We ran r2SCAN meta-GGA on Ba8Zn4N4SbAs2P (Cm) and found that its energy of mixing from Ba4Zn2N2AsP and Ba4Zn2N2SbAs in the Pm structure is -0.080 meV/atom.